{"formula": "NiNaKF4", "sg": "Fmm2", "case": "5 GPa", "xc": "r²SCAN", "largest spin moment on one atom [μB]": 1.698}
{"formula": "titanium orthosilicate", "sg": "Cmmm", "case": "in the SnSiO4 lattice", "xc": "LDA", "elastic Debye temperature [K]": 876.9}
{"formula": "HgAu2Si", "sg": "P-6m2", "case": "0.5 GPa", "xc": "PET-OMat-S (machine-learned potential)", "volume [Å³ per atom]": 20.5}
{"formula": "Pb5STe4", "sg": "I4/mmm", "case": "1.5 GPa", "xc": "HSEsol", "computed band gap [eV]": 0.71}